Simulation summary

According to r²SCAN+rVV10, MoCl5 adsorbed on a full inhibitor layer of methanesulfonic acid (bound by MeSO3H → CH3SO3* + ½ H2; 5.6 per nm²) on clean (100)-oriented TiN surface (surface cell area 1.78 nm²) (remark: not checked against measurements; the adsorbed precursor is ionized, so this holds only at about one per cell) has an energy of molecular adsorption, with negative values meaning bound of -1.07 eV.
At the transition-state theory on rev-vdW-DF2//r²SCAN+rVV10 level, HfCl4 adsorbed on a full inhibitor layer of (tert-butyl)(dimethylamino)dimethylsilane (bound by SiMe2(tBu)(NMe2) + H* → SiC6H15* + C2H7N; 2.1 per nm²) on amorphous SiO2 with 4.1 OH per 100 Å² of surface (supercell area 1.45 nm², p_gas = 10 Pa) (remark: not checked against measurements; one patch of a glass that a learned potential made; the slab has a lower form; with estimated vibrations) shows a log10 of the equilibrium fractional coverage by the intact molecule at 250 °C, ignoring reactions of -8.5.
According to transition-state theory on optB88-vdW//r²SCAN+rVV10, HfCl4 adsorbed on a full inhibitor layer of HCOOH (bound by HCOOH → CHO2* + ½ H2; 7.6 per nm²), less one molecule per cell, on bare Ru(0001) surface (surface cell area 1.57 nm²) (remark: not checked against measurements; the inhibitors move aside, over an unknown barrier; with estimated vibrations) has a base-10 logarithm of the rate constant for desorption of the intact molecule in s⁻¹ at 250 °C of 0.9.
According to ωB97M-V//r²SCAN+rVV10, the reaction N-H* + Ru(tmm)(CO)3 → N-Ru(CO)3(tmm·H)* (Ru(tmm)(CO)3 = tricarbonyl(trimethylenemethane)ruthenium) on monoclinic HfO2(001) (aminated, bridging NH2: 3.8 nm⁻², bridging OH: 3.8 nm⁻²) (surface cell area 1.06 nm²) (remark: not checked against measurements; the slab has a lower form) has a reaction energy from the separated reactants to the adsorbed products of 0.09 eV.
At the optB88-vdW//r²SCAN+rVV10 level, the reaction [C6H5N]H* + Hf(NMe2)4 → [C6H5N]Hf(NMe2)3* + HNMe2 (Hf(NMe2)4 = tetrakis(dimethylamido)hafnium) at a full inhibitor layer of aniline (bound by aniline → C6H6N* + ½ H2; 3.7 per nm²) on bare Cu(110) surface (surface cell area 1.08 nm²) (remark: not checked against measurements) shows a reaction energy from the separated reactants to the adsorbed products of 0.38 eV.
At the transition-state theory on optB88-vdW//r²SCAN+rVV10 level, (tert-butylimido)tris(dimethylamido)tantalum adsorbed on a full inhibitor layer of butanethiol (bound by BuSH → C4H9S* + ½ H2; 6.1 per nm²) on bare W(110) (1.48 nm² cell) (remark: not checked against measurements; with estimated vibrations) shows a base-10 logarithm of the rate constant for desorption of the intact molecule in s⁻¹ at 150 °C of 11.5.
According to ωB97M-V//r²SCAN+rVV10, the reaction O-H* + MoO2Cl2 → O-MoO2Cl* + HCl at a full inhibitor layer of trimethoxy(phenyl)silane (bound by SiPh(OMe)3 + H* → SiC8H11O2* + CH4O; 1.8 per nm²) on amorphous Al2O3 with 7.2 OH per nm² (1.11 nm² cell) (remark: not checked against measurements; one patch of a glass that a learned potential made; the slab has a lower form) has an E_TS relative to the separated reactants of -0.11 eV, an energy barrier with respect to the adsorbed state of 0.77 eV, a reaction energy from the separated reactants to the adsorbed products of -0.21 eV and a ΔE, separated reactants → separated products of -0.56 eV.
According to r²SCAN+rVV10, the reaction N-H* + HfCp(NMe2)3 → N-Hf(C5H5)(NMe2)2* + HNMe2 (HfCp(NMe2)3 = (cyclopentadienyl)tris(dimethylamido)hafnium) on β-Si3N4(0001) with 6.0 Cl and 6.0 NH per nm² (1.50 nm² cell) (remark: this method missed its lab check on barriers; a higher saddle may lie on the way; an unconfirmed saddle) has an energy barrier with respect to the adsorbed state of 3.37 eV and an E_TS relative to the separated reactants of 2.74 eV.
According to rev-vdW-DF2//r²SCAN+rVV10, the reaction HfCp2Me2 → C12H15Hf* + H* (by C-H scission; HfCp2Me2 = bis(cyclopentadienyl)dimethylhafnium) on bare Mo(110) (1.12 nm² cell) (remark: not checked against measurements; other bonds change too) has a reaction energy from the separated reactants to the adsorbed products of -3.53 eV.